Simulation summary

Compound	Space group	Functional	Formation energy referenced to the R3 phases of Sc₂InAlO₆ and Y₂InAlO₆ [meV/atom]
AlInScYO₆	R3	DFT (PBE)	16.94